DFT results

sodium gallate (NaGaO2) [I-42d]
functional: PBEsol
energy of formation: -1.93 eV/atom

BaAu4Sb [F-43m]
functional: PET-OMat-S (machine-learned potential)
energy of formation: -0.36 eV/atom

EuAg2GaGe [I4mm]
functional: MACE-MPA-0 (machine-learned potential)
energy of formation: -0.37 eV/atom

Sr4Te2Br3Cl [Cm]
functional: r2SCAN+D3(BJ)
energy of formation: -2.42 eV/atom

In4NPAs2 [Amm2]
functional: OFR2
remark: doubtful: it includes the strain energy of another functional's geometry
energy of formation: -0.14 eV/atom

Nd3SrN [Pm-3m]
functional: MACE-MPA-0 (machine-learned potential)
energy of formation: -0.38 eV/atom

HfTa3Ga4Sb4 [I4mm]
functional: r2SCAN+rVV10
energy of formation: -0.23 eV/atom

Cd4ZnSe5 [I-4m2]
functional: LDA
energy of formation: -0.55 eV/atom

HfTa2N [P4/nmm]
functional: WC
remark: doubtful: it includes the strain energy of another functional's geometry
energy of formation: -1.03 eV/atom

Cs3Au2Br [Immm]
functional: r2SCAN+D3(BJ)
remark: doubtful: it includes the strain energy of another functional's geometry
energy of formation: -0.89 eV/atom

AlNi2In [P63/mmc]
functional: LDA
remark: doubtful: it includes the strain energy of another functional's geometry
energy of formation: -0.38 eV/atom

Ti3Ge2Si4 [C222]
functional: HSE06
energy of formation: -0.50 eV/atom

Ba2Cd2P2O [I4/mmm]
functional: r2SCAN
energy of formation: -1.07 eV/atom

diphosphorus trisulfide (P2S3) [P21/c]
functional: PET-OMAD-S+D3(BJ) (machine-learned potential)
remark: doubtful: it relaxed to a cell whose proportions differ from the given one's by over 8%
energy of formation: -0.27 eV/atom
observed: P2S3 (phase not stated): formation enthalpy -80 kJ/mol

HfZr3Ni2 [P4mm]
functional: PBEsol
energy of formation: -0.28 eV/atom

NaMgTeI [P3m1]
functional: LDA
energy of formation: -1.14 eV/atom

Zn2Hg2SeS2Te [Pm]
functional: PET-OMat-S (machine-learned potential)
energy of formation: -0.36 eV/atom

Y2NiMg [P4/mmm]
functional: HSE06
remark: doubtful: it includes the strain energy of another functional's geometry
energy of formation: -0.24 eV/atom

K3ScCl6 [R-3]
functional: LDA
remark: doubtful: it includes the strain energy of another functional's geometry
energy of formation: -2.23 eV/atom

Lu4Ti2MgZnN2 [I4/mmm]
functional: r2SCAN+rVV10
energy of formation: -0.86 eV/atom

Cd3Hg3Se2S4 [Cm]
functional: rev-vdW-DF2
remark: doubtful: it includes the strain energy of another functional's geometry
energy of formation: -0.42 eV/atom

V8Pd [I4/mmm]
functional: r2SCAN
energy of formation: -0.11 eV/atom

Rh5Pb [R32]
functional: HSE06
energy of formation: 0.07 eV/atom

YAuSi [P-62m]
functional: LDA
energy of formation: -0.90 eV/atom